Simulation summary

Task: estimate the r²SCAN+rVV10 result for the (10-1) surface plane of monoclinic lead mercury sulfide (PbHgS) (space group P21/m).
Answer: ionization potential 4.2 eV

Task: estimate the r²SCAN+rVV10 result for NaScS2 (space group R-3m) (temperature: 300, grain: 20).
Answer: lattice thermal conductivity in its best direction at 300 K by the Boltzmann equation in r2SCAN 9.15 W/(m K), mean lattice thermal conductivity with one isotope of each element at 300 K by the Boltzmann equation in r2SCAN 7.41 W/(m K), share of the heat-carrying phonons' scattering that is by four-phonon collisions at 300 K by the Boltzmann equation in r2SCAN 14.0 %, free path beyond which half of the heat is carried at 300 K by the Boltzmann equation in r2SCAN 14.3 nm, lattice thermal conductivity along a at 300 K by the Boltzmann equation in r2SCAN 9.15 W/(m K) and lattice thermal conductivity along b at 300 K by the Boltzmann equation in r2SCAN 9.15 W/(m K)

Q: What does r2SCAN give for tetragonal tin sulfide (Sn4S5) (space group I4/m)?
A: The volume is 24 Å³/atom.

Q: What does r2SCAN give for orthorhombic Lu-Au-Al compound Lu2Au3Al5 (space group Cmc21)?
A: The phonon-limited resistivity at 300 K along the best direction is 12.87 μΩ cm, the ratio of the highest to the lowest resistivity by direction is 8.60, the phonon-limited resistivity at 77 K by Ziman's formula in r2SCAN is 4.24 μΩ cm, the rise of the phonon-limited resistivity with temperature at 300 K in r2SCAN is 0.367 % per K, the Drude lifetime of the electrons at 300 K in r2SCAN is 15.3 fs and the plasma energy in r2SCAN is 3.51 eV.

Q: What does r2SCAN give for orthorhombic lithium titanium oxide (Li2Ti3O6) (space group Fddd)?
A: The contrast of the reflectance between polarisations at 555 nm is 1 points.

Q: What does r2SCAN give for monoclinic Ge7Si (space group Pm)?
A: The magnetic moment is 0.0 μB/atom.

Task: estimate the r2SCAN result for orthorhombic InZnLiAsP (space group Pmm2).
Answer: density 4.73 g/cm³ and cohesive energy 2.83 eV/atom

Task: estimate the HSEsol result for monoclinic cesium mercury scandium selenide (CsHgScSe3) (space group P21/m).
Answer: static dielectric constant 16

Q: What does HSE06 give for garnet-type calcium scandium germanate?
A: The computed band gap is 5.5 eV.

Q: What does HSE06 give for orthorhombic aluminum antimonate (space group Cmmm) (temperature: 300)?
A: The lattice thermal conductivity along c at 300 K by the Boltzmann equation in HSE06 is 58.40 W/(m K).

Q: What does r2SCAN give for tetragonal molybdenum ruthenium aluminum boride (Mo2RuAl4B2) (space group I-4m2)?
A: The shear modulus is 146 GPa and the Young's modulus is 355 GPa.

Q: What does r2SCAN give for the (11-21) surface of Rh3AlBi2 (space group P63/mcm)?
A: The work function is 4.2 eV.

Task: estimate the r2SCAN result for monoclinic zirconium nitride fluoride (space group P21/c).
Answer: bulk modulus 162 GPa

Q: What does r²SCAN+rVV10 give for tetragonal silver mercury cadmium telluride (Ag2Hg2CdTe4) (space group I-42m)?
A: The computed band gap is 0.4 eV.

Q: What does r2SCAN give for tetragonal MgNa2GeTe4 (space group I-4)?
A: The formation energy is -0.7 eV/atom.

Task: estimate the AMSET without the carriers' screening of phonons (r²SCAN's bands fitted to HSE06's, with spin-orbit coupling) result for cubic MoYBaKO6 (space group F-43m) (temperature: 900, bands: hse06, carriers: electrons, doping: 19).
Answer: mobility of electrons at 900 K by AMSET 3 cm²/(V s), mobility of electrons at 900 K by AMSET along the second-best axis 3 cm²/(V s), share of polar phonons in the pure crystal's scattering of electrons at 900 K 100 %, rate at which polar phonons scatter electrons in the pure crystal at 900 K 720.9 per ps, mobility with 10¹⁹ electrons per cm³ at 900 K by AMSET 3 cm²/(V s) and conductivity with 10¹⁹ electrons per cm³ at 900 K by AMSET 5 S/cm